When a surface Ir atom (bonded to 9 Ir, and to C and Ru of the adsorbate; level with the adsorbate-free surface's top heavy atom) beside reacted Ru(EtCp)2 (split into C14H17Ru (on Ir) and H (on Ir)) on bare (111)-oriented iridium surface (adsorption density 0.98 nm⁻²) is calculated with r2SCAN on r2SCAN+rVV10 geometries (remark: other products may be lower), the ground-state Bader charge of Ir is -0.01 e and the atoms-in-molecules (AIM) charge on Ir with the core vacancy present and its charge counted is -0.17 e.